DFT results

When La$_2$C$_2$N$_4$ClF (space group Pm) is calculated with PET-MAD-S 1.6 (machine-learned potential) (remark: doubtful: the cell and its end members may not have kept one structure), the ΔH$_{mix}$ relative to LaCN$_2$F (P21/m) and LaCN$_2$Cl (P21/m) is 38.18 meV per atom.